Computed values

At the r2SCAN+rVV10 level, C5H5CdIN6O [P2_1/c] shows an electrons per atom (filled shells, N 2p) of 3.3, a band centre from the valence band top (filled shells, N 2p) of -4.22 eV, an electrons per atom (filled shells, H 1s) of 0.5, a band centre from the valence band top (filled shells, H 1s) of -6.42 eV, an electrons per atom (filled shells, I 5p) of 5.6 and a band centre from the valence band top (filled shells, I 5p) of -0.29 eV.